Within ωB97M-V//r2SCAN+rVV10, the reaction Mn(NMe3)2* + 2 Cl* → Mn vacancy + MnCl2(NMe3)2(g) at a top Mn atom (originally bonded to 5 Cl) on MnCl2(10-14) surface (1.58 nm² cell) (remark: not checked against measurements; a state may be metastable) is found to have a desorption energy (E_des) of the etch product of 2.30 eV.

Within RPBE//r2SCAN+rVV10, the reaction Hf(C2H5)3* + F* → Hf vacancy + HfF(C2H5)3(g) at a top Hf atom (originally bonded to 6 F) on amorphous HfOF2 (a-HfOF2) (1.39 nm² cell) (remark: not checked against measurements; one site of one small amorphous model) is found to have a desorption energy (E_des) of the etch product of -0.35 eV.

The reaction Ga(OCH3)* + 2 F* → GaF2(OCH3)(g) at the added Ga atom (originally bonded to 6 F) on GaF3(01-12) with one added GaF3 unit (2.01 nm² cell) was studied in r2SCAN+rVV10 (remark: not checked against measurements; a state may be metastable), where its desorption energy (E_des) of the etch product equals 3.61 eV.

The reaction Hf(CH3COO)* + 3 F* → Hf vacancy + HfF3(CH3COO)(g) at a top Hf atom (originally bonded to 6 F; already out on the surface, 6.3 Å from its lattice site) on fluorinated m-HfO2(-111) with 18.3 F/nm² (in a rebuilt form of the surface, 1.31 nm² cell) was studied in r2SCAN+rVV10 (remark: not checked against measurements; the surface has many rebuilt forms, and lower ones may exist; the surface is metastable, as it has a lower form), where its desorption energy (E_des) of the etch product equals 3.27 eV.

The reaction HfCl3* + F* → Hf vacancy + HfFCl3(g) at a top Hf atom (originally bonded to 6 F) on HfF4(-111) (1.78 nm² cell) was studied in RPBE//r2SCAN+rVV10 (remark: not checked against measurements; a state may be metastable), where its desorption energy (E_des) of the etch product equals 0.53 eV.

Within RPBE//r2SCAN+rVV10, the reaction Sc(C2H5)3* → Sc vacancy + Sc(C2H5)3(g) at a top Sc atom (originally bonded to 5 F) on ScF3(100), fivefold site (1.62 nm² cell) (remark: not checked against measurements; includes a rearrangement of the surface; the vacancy's form may be peculiar to r2SCAN+rVV10) is found to have a desorption energy (E_des) of the etch product of 2.42 eV.

The reaction La(dmae)* + 2 Cl* → La vacancy + LaCl2(dmae)(g) (dmae = 2-dimethylaminoethoxide) at a top La atom (originally bonded to 8 Cl) on LaCl3(10-10) (1.96 nm² cell) was studied in r2SCAN+rVV10 (remark: not checked against measurements), where its desorption energy (E_des) of the etch product equals 4.85 eV.

Within RPBE//r2SCAN+rVV10, the reaction CoCl2(PMe3)* + 2 H* (on O) → Co vacancy holding 2 H + CoCl2(PMe3)(g) at a top Co atom (originally bonded to 5 O) on clean (100) surface of CoO (1.42 nm² cell) (remark: not checked against measurements; a structure isn't fully relaxed; another spin state is close in energy; includes a rearrangement of the surface) is found to have a desorption energy (E_des) of the etch product of 0.96 eV.

The reaction La(SCH3)2* + F* → La vacancy + LaF(SCH3)2(g) at a top La atom (originally bonded to 9 F) on LaF3(0001) (1.33 nm² cell) was studied in rev-vdW-DF2//r2SCAN+rVV10 (remark: not checked against measurements), where its desorption energy (E_des) of the etch product equals 5.87 eV.

The reaction Ba(HCOO)* + F* → Ba vacancy + BaF(HCOO)(g) at a top Ba atom (originally bonded to 7 F) on BaF2(111) surface (1.48 nm² cell) was studied in RPBE//r2SCAN+rVV10 (remark: not checked against measurements), where its desorption energy (E_des) of the etch product equals 3.65 eV.

Within RPBE//r2SCAN+rVV10, the reaction Zr(NH3)2* + 4 F* → Zr vacancy + ZrF4(NH3)2(g) at a top Zr atom (originally bonded to 6 F) on amorphous ZrF4 (1.39 nm² cell) (remark: not checked against measurements; one site of one small amorphous model) is found to have a desorption energy (E_des) of the etch product of 1.64 eV.

The reaction MgCl2(DME)* + 2 H* (on O) → Mg vacancy holding 2 H + MgCl2(DME)(g) (DME = 1,2-dimethoxyethane) at a top Mg atom (originally bonded to 5 O) on clean (100) surface of MgO (1.41 nm² cell) was studied in HSE06-D3(BJ)//r2SCAN+rVV10 (remark: not checked against measurements; a state may be metastable), where its desorption energy (E_des) of the etch product equals 3.37 eV.

Within r2SCAN+rVV10, the reaction Al(py)* + 3 F* → Al vacancy + AlF3(py)(g) (py = pyridine) at a top Al atom (originally bonded to 6 F) on six-coordinate site of α-AlF3(01-12) (1.92 nm² cell) (remark: not checked against measurements; a state may be metastable) is found to have a desorption energy (E_des) of the etch product of 5.70 eV.

Within rev-vdW-DF2//r2SCAN+rVV10, the reaction Mg(NMe3)* + 2 F* → Mg vacancy + MgF2(NMe3)(g) at a top Mg atom (originally bonded to 5 F) on MgF2(110) surface (1.58 nm² cell) (remark: not checked against measurements) is found to have a desorption energy (E_des) of the etch product of 5.40 eV.

The reaction YCl3(TMEDA)* + 3 H* (on O) → Y vacancy holding 3 H + YCl3(TMEDA)(g) (TMEDA = tetramethylethylenediamine) at a top Y atom (originally bonded to 5 O) on clean (111) surface of bixbyite Y2O3 (1.94 nm² cell) was studied in r2SCAN+rVV10 (remark: not checked against measurements; a state may be metastable), where its desorption energy (E_des) of the etch product equals 6.10 eV.

The reaction Al(DME)* + 3 F* → Al vacancy + AlF3(DME)(g) (DME = 1,2-dimethoxyethane) at a top Al atom (originally bonded to 3 F and 3 O) on F-terminated α-Al2O3(0001) (10.2 F/nm²) (in a rebuilt form of the surface, 1.37 nm² cell) was studied in RPBE//r2SCAN+rVV10 (remark: not checked against measurements; a state may be metastable; the surface has many rebuilt forms, and lower ones may exist), where its desorption energy (E_des) of the etch product equals 2.52 eV.

Within HSE06-D3(BJ)//r2SCAN+rVV10, the reaction Ni(PMe3)2* + 2 F* → Ni vacancy + NiF2(PMe3)2(g) at a top Ni atom (originally bonded to 5 F) on NiF2(110) surface (1.20 nm² cell) (remark: not checked against measurements) is found to have a desorption energy (E_des) of the etch product of 4.12 eV.

The reaction Pd(hfac)* + Cl* → Pd vacancy + PdCl(hfac)(g) at a top Pd atom (originally bonded to 4 Cl) on α-phase PdCl2(110) (1.55 nm² cell) was studied in HSE06-D3(BJ)//r2SCAN+rVV10 (remark: not checked against measurements), where its desorption energy (E_des) of the etch product equals 3.74 eV.

Within rev-vdW-DF2//r2SCAN+rVV10, the reaction Mg(CH3COO)* + Cl* → Mg vacancy + MgCl(CH3COO)(g) at a top Mg atom (originally bonded to 5 Cl) on MgCl2(10-14) surface (1.56 nm² cell) (remark: not checked against measurements) is found to have a desorption energy (E_des) of the etch product of 3.00 eV.

Within HSE06-D3(BJ)//r2SCAN+rVV10, the reaction Cu(acnac)* → Cu vacancy + Cu(acnac)(g) (acnac = 4-iminopent-2-en-2-olate) at a top Cu atom (originally bonded to 3 Cl) on CuCl(110) (1.60 nm² cell) (remark: not checked against measurements; the whole slab distorted, so it may not be the real surface) is found to have a desorption energy (E_des) of the etch product of 2.51 eV.

Within HSE06-D3(BJ)//r2SCAN+rVV10, the reaction Hf(acnac)2* + 2 Cl* → Hf vacancy + HfCl2(acnac)2(g) (acnac = 4-iminopent-2-en-2-olate) at a top Hf atom (originally bonded to 4 O and 3 Cl) on Cl-terminated (-111) surface of monoclinic HfO2 with 9.2 Cl atoms per nm² (1.31 nm² cell) (remark: not checked against measurements; includes the strain of a crowded layer; may include a rearrangement of the surface) is found to have a desorption energy (E_des) of the etch product of 2.68 eV.

Within RPBE//r2SCAN+rVV10, the reaction HfH* + 3 F* → Hf vacancy + HfHF3(g) at a top Hf atom (originally bonded to 6 F) on HfF4(-111) surface (1.78 nm² cell) (remark: not checked against measurements) is found to have a desorption energy (E_des) of the etch product of 1.46 eV.

Within RPBE//r2SCAN+rVV10, the reaction GaCl3(NMe3)* + 3 H* (on O) → Ga vacancy holding 3 H + GaCl3(NMe3)(g) at a top Ga atom (originally bonded to 3 O) on bare (010) face of beta-phase Ga2O3 (1.37 nm² cell) (remark: not checked against measurements; a state may be metastable; the surface is metastable, as it has a lower form) is found to have a desorption energy (E_des) of the etch product of 0.63 eV.

The reaction Co(PEt3)2* + 2 Cl* → CoCl2(PEt3)2(g) at the added Co atom (originally bonded to 4 Cl) on CoCl2(10-14) with a single CoCl2 unit added (1.49 nm² cell) was studied in rev-vdW-DF2//r2SCAN+rVV10 (remark: not checked against measurements; another spin state is close in energy), where its desorption energy (E_des) of the etch product equals 1.67 eV.